Simulation summary

| compound | system | method | remark | isotropic ¹⁹⁹Hg hyperfine coupling a [MHz] | axial ¹⁹⁹Hg hyperfine coupling b (A∥ = a + 2b) [MHz] |
|---|---|---|---|---|---|
| 4H-silicon carbide | Hg_Si, 4H polytype, charge +1, spin 3/2, on the hexagonal site of Si, about C3v symmetry, nucleus: Hg with 4 C at 2.18 to 2.19 Å, part of the defect, 2.18 Å from the atom with the most spin | r2SCAN on HSE06 geometries | the isotropic part lacks core polarization | -1047 | 0.18 |